{"formula": "TlCdGaF₆", "sg": "Imma, orthorhombic", "xc": "HSE06", "calculated electronic band gap [eV]": 5.68}
{"formula": "CeCrOS2", "sg": "C2/m", "xc": "HSE06", "calculated electronic band gap [eV]": 0.98}